Computed values

Compound  Symmetry  Method  Calculated energy difference ΔE (absorption onset minus band gap) [eV]  Direct-transition absorption onset at α = 10 × 10⁴ cm⁻¹ [eV]  α$_{direct}$ at λ = 589 nm [per μm]  Photovoltaic efficiency limit of a 0.5 μm film from direct optical transitions [%]
triclinic RuTl$_{3}$Br$_{7}$  P1  r2SCAN+rVV10 shifted to the HSE06 gap  0.22  1.44  18  26.2
triclinic MnKSe$_{2}$  P$\bar{1}$  r2SCAN+rVV10 shifted to the HSE06 gap  0.17  1.31  7.7  26.2
rhombohedral Gd$_{6}$BCl$_{12}$  R$\bar{3}$  r2SCAN+rVV10 shifted to the HSE06 gap  0.20  0.62  18  5.0
monoclinic CuAgBr$_{2}$  Cm  r2SCAN+rVV10 shifted to the HSE06 gap  0.26  4.22  0.00  8.2